First-principles data

With harmonic transition-state theory on RPBE//rev-vdW-DF2, we obtain for the reaction chain-C6* → CCCC* + C2* on Si-terminated tetragonal MoSi2(112) (chain-C6: a chain of bare carbon atoms) a log10(k_f/s⁻¹) at 200 °C of -9.7, a log10(k_f/s⁻¹) at 300 °C of -5.5, a log10(k_f/s⁻¹) at 400 °C of -2.5 and a log10 of the reverse reaction rate per site in s⁻¹ at unit coverages and 300 °C of 3.3.